First-principles data

When Mo(CO)6 adsorbed on a full inhibitor layer of 2,2,6,6-tetramethyl-3,5-heptanedione (enol) (bound by Hthd + OH* → C11H19O2* + H2O; 1.4 per nm²), less one molecule per cell, on OH-terminated amorphous SiO2 (4.1 OH nm⁻²) (supercell area of 1.45 nm²) is calculated with transition-state theory on optB88-vdW//r²SCAN+rVV10 (remark: not checked against measurements; one patch of a glass that a learned potential made; the slab has a lower form; with estimated vibrations), the Arrhenius activation energy of molecular desorption (250 °C) is 0.94 eV, the log10 of the rate constant of molecular desorption in s⁻¹ (150 °C) is 5.2, the log10 of the rate constant of molecular desorption in s⁻¹ (250 °C) is 7.4 and the log10 of the rate constant of molecular desorption in s⁻¹ (350 °C) is 8.8.